Simulation summary

r2SCAN meta-GGA run on SrRu2O8 (space group R-3), (10-11) surface, ending in O over RuO finished: moment within spheres of topmost atoms (Ru) = 0.31 μB
r2SCAN meta-GGA run on alpha-CuI2O6, (10-1) face, O (out of IO) termination above O, I (out of IO) and IO finished: moment within spheres of topmost atoms (Cu) = 0.68 μB
r2SCAN meta-GGA run on Rh4FeGe2 (space group R-3m), (0001) face, Rh termination above Ge finished: moment within spheres of topmost atoms (Rh) = 0.33 μB, moment within spheres of topmost atoms (Fe) = 3.33 μB
r2SCAN meta-GGA run on stoiberite (V2Cu5O10), (10-1) face, O termination above O, O, Cu, CuO and O finished: moment within spheres of topmost atoms (Cu) = 0.52 μB
r2SCAN meta-GGA run on Nb2CrB2 (space group P4/mbm), (201) surface, ending in B over Nb finished: moment within spheres of topmost atoms (Cr) = 2.23 μB
r2SCAN+U run on Ce2NCl3 (space group Ibam), (010) face, Cl termination above Ce finished: moment within spheres of topmost atoms (Ce) = 0.94 μB
r2SCAN meta-GGA run on AgRu2(P2O7)2 (space group P-1), (001) surface, ending in half a plane of AgRu over O finished: moment within spheres of topmost atoms (Ru) = 1.52 μB
r2SCAN meta-GGA run on Ni4Fe (space group I4/m), (101) face, half a layer of Fe termination above Ni finished: moment within spheres of topmost atoms (Fe) = 3.22 μB, moment within spheres of topmost atoms (Ni) = 0.90 μB
r2SCAN+U run on Sr2CoF6 (space group P21/c), (10-2) surface, ending in F over F and Sr finished: moment within spheres of topmost atoms (Co) = 2.59 μB
r2SCAN+U run on MnSe2O5 (space group C2/c), (001) face, Se termination above O finished: moment within spheres of topmost atoms (Mn) = 4.20 μB
r2SCAN meta-GGA run on Sr2IrO5 (space group Pnma), (001) surface, ending in SrO over 2 O finished: moment within spheres of topmost atoms (Ir) = 1.04 μB
r2SCAN+U+rVV10 run on Cs2MnBr4 (space group Pnma), (001) surface, ending in Cs over 2 Br finished: moment within spheres of topmost atoms (Mn) = 4.39 μB
r2SCAN meta-GGA run on Os4CeB4 (space group P4_2/n), (110) face, half a layer of Ce termination above B finished: moment within spheres of topmost atoms (Ce) = 0.92 μB
r2SCAN meta-GGA run on MnB (space group Cmcm), (111) face, B termination above Mn finished: moment within spheres of topmost atoms (Mn) = 2.94 μB
r2SCAN meta-GGA run on stannite-type CoCu2SiS4, (001) face, half a layer of Cu termination above 2 S finished: moment within spheres of topmost atoms (Co) = 2.30 μB
r2SCAN+U run on Sr3NiNb2O9 (space group P-3m1), (01-12) surface, ending in half a plane of O over SrNbO finished: moment within spheres of topmost atoms (Ni) = 1.67 μB
r2SCAN meta-GGA run on Cu2ScO4 (space group C2/c), (111) surface, ending in half a plane of Cu over 2 O finished: moment within spheres of topmost atoms (Cu) = 0.45 μB
r2SCAN meta-GGA run on Mn3Ba2Sb2O2 (space group I4/mmm), (103) face, half a layer of MnO termination above BaMn finished: moment within spheres of topmost atoms (Mn) = 3.98 μB
r2SCAN meta-GGA run on RuMgO4 (space group P2/c), (110) face, 2 O (out of 3 O) termination above O (out of 3 O) and O finished: moment within spheres of topmost atoms (Ru) = 0.32 μB
r2SCAN meta-GGA run on FeMnGe (space group Pmmn), (100) face, FeMnGe termination above FeMnGe finished: moment within spheres of topmost atoms (Mn) = 3.96 μB, moment within spheres of topmost atoms (Fe) = 2.76 μB
r2SCAN meta-GGA run on 6H-FeBaO3, (0001) face, half a layer of Fe termination above 3 O finished: moment within spheres of topmost atoms (Fe) = 3.21 μB
r2SCAN+U run on WMo2O6 (space group P42/mnm), (100) surface, ending in O over 2 O finished: moment within spheres of topmost atoms (Mo) = 1.45 μB
r2SCAN+U run on Rh2O3(II)-type Fe2O3 (space group Pbcn), (001) face, half a layer of O termination above O and Fe finished: moment within spheres of topmost atoms (Fe) = 3.73 μB
r2SCAN+U run on SrCaNi(PO4)2 (space group P-1), (01-1) surface, ending in 2 O over O finished: moment within spheres of topmost atoms (Ni) = 1.68 μB